Calculated properties

We ran BEEF-vdW on Hf4Te5S (space group C2/m, no. 12) (remark: doubtful: it includes the strain energy of another functional's geometry) and found that its energy of formation is -0.8 eV/atom. We ran SevenNet-l3i5 (machine-learned potential) on InFe6Si (space group R-3m, no. 166) and found that its bulk modulus is 160 GPa. When Ag2SrGeS2Se2 (space group P1, no. 1) (-2% equibiaxial strain in (010)) is calculated with DFT-r2SCAN (remark: doubtful: the result may have an error that comes from the set-up or the analysis), the longest distance from S to its first shell of neighbours is 2.847 Å. We ran r²SCAN+rVV10+SOC on Zn4Ni2ScY5 (space group C2/m, no. 12) and found that its density of states within about 0.4 eV of the Fermi level is 0.637 states/eV per atom.